We ran GGA-PBEsol on MgLaAu2Zn2 (C2/m) (remark: doubtful: it relaxed to a cell whose proportions differ from the given one's by over 8%) and found that its formation energy is -0.55 eV/atom.

We ran PBE+U on NaNi2BiF8 (I422) and found that its magnetic moment is 0.33 μB/atom.

We ran HSE06+D3(BJ) on PtSn₂Ta₂S₁₀ (platinum tin tantalum sulfide) (P3̄m1) and found that its calculated band gap is 0.00 eV.

When In₂TeS (Ima2) is calculated with PET-OMat-S (machine-learned potential), the lowest optical phonon at the zone centre (negative if imaginary) is -33.16 cm⁻¹.

When C₄H₇I₂NO₂ (Cc) is calculated with HSE06, the calculated smallest direct gap is 3.277 eV.

When TiSeS (P4̄m2) is calculated with HSE06+D3(BJ), the calculated smallest direct gap is 1.991 eV.

We ran M06-HF on Cu₄InGaAl₂S₈ (Amm2) and found that its calculated smallest direct gap is 7.840 eV and its median energy of the optical transitions is 13.44 eV.

When C₃H₃N₃S₃ (P1̄) is calculated with LDA, the calculated smallest direct gap is 1.933 eV.